{"formula": "H_i near the a-Al2O3/a-InGa3Zn2O8 interface", "case": "1.5 Å into the amorphous InGa3Zn2O8 from interface 2, bonded to 1 O at charge +1, bonded to 1 Al + 1 Zn at charge -1", "xc": "r²SCAN", "remark": "one site in one model; one charge is only metastable; the same calculation in HSE06 missed its lab check", "transition level above valence band of amorphous InGa3Zn2O8 (+1/-1) [eV]": 2.71}